Simulation summary

With HSE06 on r2SCAN geometries, we obtain for a Ga atom (bonded to 4 O; to 5 O without the defect; 2.88 Å from the defect) at interstitial H (charge +1; as a hydroxyl; nearest metals Zn at 2.5 Å, Zn at 2.5 Å, In at 2.8 Å, In at 2.8 Å and Ga at 2.9 Å) in a-InGaZnO$_{4}$ at a low density of 5.24 g/cm³ (remark: such values missed their lab check; a learned potential made the glass; includes a lasting rearrangement of the glass) a quadrupole coupling C_Q of ⁷¹Ga of -23.4 MHz.